DFT results

When Re$_{2}$SeTe$_{3}$ in No. 2 is calculated with HSE06+D3, the cell volume per atom is 24.2 A^3/atom.